Simulation summary

With r2SCAN with semicore states, we obtain for an O atom (bonded to 3 In and 1 Ga at 1.95 to 2.26 Å) in amorphous InGaZnO4 (cooled at 3 K/ps) (defect-free, quenched sample 7) (remark: such values missed their lab check; a learned potential made the glass) a ¹⁷O quadrupolar coupling constant C_Q of 2.42 MHz.